First-principles data

Compound, Symmetry, System, Theory, E_strained − E_unstrained [meV per atom], Uniaxial normal stress (compression negative) [GPa]
rhombohedral ordered Ge0.375Si0.625, R3m, uniaxial strain ε = -1.6% along [0001], DFT-PBEsol, 2.794, -2.670